Computed values

Crystal & Case & Method & Remark & Morse-estimated fundamental ν$_{01}$ [1/cm] \\
\hline
(101)-oriented alpha-cristobalite SiO$_2$ with 4.9 Q3 Si-OH surface sites per nm² & band of the O-H stretch of hydrogen-bonded OH bonded to Si (the higher in wavenumber of 2 such; one mode per cell) at the reacting site before the step O-Ru(C5H5)(CO)2* + H2O → O-Ru(OH)(CO)2* + CpH (earlier: RuCpEt(CO)2 binds at O-H and loses Et as C2H6), cell area 1.6 nm² & r2SCAN+rVV10 & such values missed their lab check in r2SCAN+rVV10; rough for a hydrogen-bonded group & 3418 \\